First-principles data

CaZrTi2O7 (C2, No. 5) by DFT (PBEsol) -> static dielectric constant 19.1
CrB-type tantalum monoboride, under +4.5% shear between [100] and [010] by HSE06 hybrid DFT -> theoretical band gap 0.00 eV [observed: unstrained TaB (Cmcm): band gap 0 eV (a metal, no gap)]
ordered LuGaSi0.5Ge1.5O7 (C2/m, No. 12) by SevenNet-0 (machine-learned potential) -> elastic Debye temperature 493.6 K
CuAl2-type CuIn2 (I4/mcm) by PET-OMat-S (machine-learned potential) (remark: without LO-TO splitting) -> highest zone-center phonon frequency 160 cm⁻¹
zinc metasilicate ilmenite, uniaxial [1-100] strain of -1.5% by HSE06 hybrid DFT -> lattice constant c 13.86 Å, density 5.268 g/cm³, mean distance to the nearest neighbour 1.803 Å, shortest distance from Si to its first shell of neighbours 1.758 Å, longest distance from Si to its first shell of neighbours 1.811 Å, mean transverse strain 0.461 % [observed: unstrained ZnSiO3 (ilmenite, R-3): a = 4.746, c = 13.757 Å, density 5.253 g/cm³ (X-ray density, powder X-ray diffraction)]
Cd2AsI (I-42d, No. 122), at p = 2 GPa by SevenNet-0 (machine-learned potential) -> lowest optical phonon at the zone centre (negative if imaginary) 30.62 cm⁻¹
HfRh2Ga (I4/mmm, No. 139) by r2SCAN meta-GGA -> resistivity at 300 K 15.5 μΩ cm
Rb2LaAgI6 (P-3m1, No. 164) by PET-MAD-S 1.6 (machine-learned potential) -> formation energy -1.59 eV per atom